gas-phase reaction ZrCl4(AsH3) → ZrCl4 + AsH3 by PBE0-D3(BJ) (remark: not checked against measurements) → bond dissociation enthalpy at 298 K 32.5 kJ/mol, reaction entropy at 298 K and 1 bar 132 J/(mol K)
N-substituted GaAs (F-43m, 3.12% N occupancy on the As site, 6.9×10²⁰ cm⁻³), periodic dopants in the neutral charge state, lattice vectors of the r2SCAN-relaxed undoped host, spin-orbit effects omitted by TASK on r2SCAN geometries (remark: not checked against measurements) → shift on doping of the lowest level into which the conduction band edge splits -0.666 eV, spectral weight of the lowest level into which the conduction band edge splits 52 %, shift on doping of the second-lowest level into which the conduction band edge splits 0.240 eV, spectral weight of the second-lowest level into which the conduction band edge splits 38 %
amorphous In-Ga-Zn oxide (In:Ga:Zn = 1:3:6), In atom (neighbours O at 2.09, 2.13, 2.14, 2.23 and 2.26 Å; nearest metal Zn at 3.26 Å; 2.48 Å from the defect) at an O vacancy (charge +1; the missing O was bonded to 1 In, 2 Ga and 1 Zn; nearest metals Ga at 1.7 Å, Zn at 1.9 Å, In at 2.5 Å, Ga at 2.7 Å and Ga at 3.0 Å) by LAK on r2SCAN geometries (remark: not checked against measurements; a learned potential made the glass; it may ionize in a larger cell; the isotropic part lacks core polarization; this form is never the stable one in HSE06) → isotropic ¹¹⁵In hyperfine coupling 365 MHz, principal ¹¹⁵In hyperfine value (smallest in size) 360 MHz, principal ¹¹⁵In hyperfine value (middle in size) 363 MHz, principal ¹¹⁵In hyperfine value (largest in size) 374 MHz
Ti(HCl)(NH)(a) → Ti(NH)(a) + HCl(a), TiN(100), N/Ti termination by optB88-vdW//rev-vdW-DF2 (remark: the same calculation in rev-vdW-DF2 missed its lab check; freeing the products takes more than this barrier; only an estimate, as no saddle converged; a reactant or product has no intact minimum; further bonds break past the saddle) → activation barrier from the adsorbed reactant 0.32 eV
an O vacancy in a stack of monoclinic HfO2(010) between Pt(111) electrodes, 4.1 Å from the electrode's outer plane at interface 1, in the monoclinic HfO2, at a site bonded to 3 Hf, 9.4×10¹³ per cm² by DFT (r2SCAN) (remark: one site in one model; the defect moves or rebonds away from this site; includes another atom's leaving its site) → number of Bader electrons that the electrode gains from the defect 0.89, shortest distance across the vacancy, Hf-Hf 3.31 Å
sellaite (MgF₂), phosphorus interstitial by DFT (r2SCAN) → Bader charge of the P atom (defect charge +5) 4.05 e, Bader charge of the P atom (defect charge +3) 2.43 e, Bader charge of the P atom (defect charge +2) 1.56 e, Bader charge of the P atom (defect charge +1) 0.72 e, Bader charge of the P atom (defect charge 0) 0.04 e, Bader charge of the P atom (defect charge -1) -0.71 e
H-terminated Si(111) (one H per top-layer Si atom), C atom (in C3H9Si; bonded to 3 H and Si; one of 3 alike) of the adsorbed product of the step Si-H* + SiMe3(NMe2) → Si-SiMe3* + HNMe2, adsorption density 0.87 nm⁻² by PBEsol ΔSCF on r2SCAN+rVV10 geometries (remark: not checked against measurements; the product may have lower forms) → core-level C 1s binding-energy shift (relative to C bonded to 3 H and Si in gaseous SiMe3(NMe2)) -1.01 eV
gaseous Ti(C5Me5)(OMe), name: methoxo(pentamethylcyclopentadienyl)titanium by PBE0-D3(BJ)//ωB97X-D3(BJ) (remark: not checked against measurements) → vertical ionization energy 5.53 eV, adiabatic ionization energy 5.44 eV, vertical electron affinity 0.03 eV